- ilmenite-type zinc metatitanate in R-3: BEEF-vdW calculated widest band gap in the vicinity of the Fermi level 3.072 eV, calculated energy gap between occupied and unoccupied states 3.072 eV; vs experimental value: band gap = 3.1 eV
- Pt5Pd2Zn in I4/mmm, Al substituting for Pt (next to 8 Pt and 4 Zn), 1 in 25: r2SCAN+SOC density of states N(E) averaged over approximately E_F ± 0.4 eV 0.868 states/eV per atom
- Ge4Ni3Pd4Ti in P-42m: r²SCAN cell volume per atom 14.3 Å³ per atom
- GeLaNZn2 in Cmcm: PET-OMAD-S (machine-learned potential) E_f -0.56 eV/atom
- GaGePt6 in I-42m, neutral V_Ga, 32 atoms per supercell: r²SCAN density of states N(E) averaged over approximately E_F ± 0.4 eV 0.560 states/eV per atom
- (110)-oriented ordered Sn0.25Ge0.75 surface in I-42d, hydrogen-terminated film, 8.3 Å thick: r²SCAN conduction band minimum below the vacuum level 3.49 eV
- Al2Y3 in P4/mbm, neutral Al_Y (6-fold site), 30 atoms per supercell: BEEF-vdW density of states N(E) averaged over approximately E_F ± 0.4 eV 1.168 states/eV per atom
- ZrSi2 in Cmcm, (100) surface, 9.2 Å film: HSE06 (remark: doubtful: it includes the strain energy of another functional's geometry) surface energy 2.13 J/m2
- wurtzite gallium nitride in P6_3mc, Cl_N, 5.56% Cl-doped: r2SCAN-L (remark: doubtful) total magnetization of the cell 0.222 μB, largest on-site spin moment 0.012 μB
- LiIr2AgO6 in R3, neutral Ag-on-Li antisite, 40-atom cell: r2SCAN-L density of states N(E) averaged over approximately E_F ± 0.4 eV 0.699 states/eV per atom
- Fe in P6/mmm, (11-20) surface, 3.8 Å film: GGA-PBEsol work function Φ 4.72 eV; vs experimental value: Fe (Im-3m): work function = 4.5 eV (approximate value)
- Ag5In2Sn in Pmmm, Zn_In, 25% Zn-doped: MS0 density of states N(E) averaged over approximately E_F ± 0.4 eV 0.298 states/eV per atom
- In5Ni in I4/mcm: r²SCAN density of states N(E) averaged over approximately E_F ± 0.4 eV 0.315 states/eV per atom
- (11-20)-oriented Al3GaN2P2 surface in P3m1, film thickness 5.2 Å: r2SCAN+rVV10 ionization energy 5.62 eV
- Ag5Zr in P4/mmm, Cd_Ag (site 3 of 3), 1-in-20 replacement: HSE06 ΔE_sub -0.24 eV
- Al3Ti2Zn, (100)-oriented film, roughly 8 angstroms thick, using the ordered phase's crystallographic axes, outermost aluminum atoms replaced by tin: r²SCAN calculated band gap 0.00 eV
- GaGe3Te4Y8 in R-3m, neutral Ge_Te (site 1 of 2), 32 atoms per supercell: HSE06 density of states N(E) averaged over approximately E_F ± 0.4 eV 0.338 states/eV per atom
- CdSeTeZn in Pm, P_Te (next to 1 Cd and 3 Zn), 1-in-8 replacement: r²SCAN a-axis lattice constant 7.027 angstrom, unit cell dimension b 4.219 angstrom, c 7.524 angstrom, average distance from the dopant site to its 4 nearest neighbors 2.371 angstrom, relative variation of the volume per atom -2.478 %
- Cu2TiW5 in P-4m2: GGA-PBEsol calculated band gap 0.00 eV
- 6R-tantalum diselenide, Na_Ta (site 1 of 2), 1-in-8 replacement: HISS (remark: doubtful: the cells may differ in a second way, such as a distortion that only some of them made, so their differences needn't come from the stated change) density of states N(E) averaged over approximately E_F ± 0.4 eV 0.334 states/eV per atom
- (100)-oriented Pd2V surface in Immm, film thickness 6.7 Å: GGA-PBEsol nearest-neighbor distance averaged over all atoms 2.570 angstrom, vertical distance between the film's topmost and bottommost nuclei 5.375 angstrom, shortest interatomic distance 2.411 angstrom
- (010)-oriented Co2CrIr surface in Cmcm, film thickness 8.8 Å: GGA-PBEsol (remark: doubtful) magnetic moment per atom 0.10 μB per atom
- (010)-oriented NiPdTe surface in Pnma, film thickness 9.4 Å: r2SCAN+rVV10 work function Φ 4.77 eV
- (101)-oriented Ga4ScTa2 surface in I4/mmm, film thickness 4.2 Å: r2SCAN-L density of states N(E) averaged over approximately E_F ± 0.2 eV 0.879 states/eV per atom
- AgAuSn4 in C2/m, Ga_Sn, 1-in-16 replacement: GGA-PBEsol ΔE_sub 0.06 eV
- Cd5HgS4Te2 in P1, Se substituting for S (site 3 of 4), 1 in 16: r2SCAN+SOC (remark: doubtful: it includes the strain energy of another functional's geometry) ΔE_sub 0.07 eV
- Ba2CuN2 in I4/mmm, (100) surface, 6.0 Å film: GGA-PBEsol calculated band gap 0.00 eV
- (010)-oriented Al5NiPdSr surface in Imm2, film thickness 10.8 Å: GGA-PBEsol density of states N(E) averaged over approximately E_F ± 0.2 eV 0.534 states/eV per atom
- (100)-oriented H4K2Pt surface in P4_2/mnm, film thickness 8.3 Å: r²SCAN calculated minimum direct energy gap 3.365 eV
- Fe2Co3Ni2 in R3m: GGA-PBEsol density of states N(E) averaged over approximately E_F ± 0.4 eV 1.194 states/eV per atom, spin polarization near E_F -39.69 %, largest on-site spin moment 2.413 μB
- AgGe2Hf in P4/nmm: r2SCAN+SOC density of states N(E) averaged over approximately E_F ± 0.4 eV 0.381 states/eV per atom
- MoW5 in P4/mmm, vanadium at the W position (site 3 of 3), 1-in-20 replacement: SevenNet-0 (machine-learned potential) ΔE_sub -0.54 eV